With mTASK, we obtain for the (010) surface of Li2Ba2ZrS5 [C2/m] (6.0 Å film) an ionization potential (IP) of 4.40 eV. Calculations on monoclinic ScZrCoSi2 [#12] with HSE06 hybrid DFT yield a DOS near EF (about ±0.4 eV) of 0.346 states/eV per atom.